Calculated properties

Formula & Symmetry & Method & Signed inversion gap at the G0W0 level (negative when bands are inverted) [eV] & Class margin from G₀W₀ quasiparticle energies [eV] \\
\hline
Ga4GeSb2Te & I-42m & G0W0 from HSE06 with spin-orbit coupling & 0.91 & 0.91 \\